## amorphous-phase InGaZnO4, O atom (of a hydroxyl; neighbours In at 2.12 Å (which has 6 O), In at 2.12 Å (6 O); H at 0.963 Å; 0.96 Å from the defect) at an O vacancy holding two H (charge +2; as one H on metal and a hydroxyl; the missing O was bonded to 2 Ga and 1 Zn; nearest metals Ga at 1.8 Å, Ga at 1.9 Å, Zn at 2.5 Å, Zn at 3.9 Å and Ga at 3.9 Å)
LAK ΔSCF on r²SCAN geometries results
remark: a learned potential made the glass; without the cell's charged background, about 0.2 eV higher per unit of positive charge
core-level O 1s binding-energy shift (relative to its element's mean in the defect-free film): 0.84 eV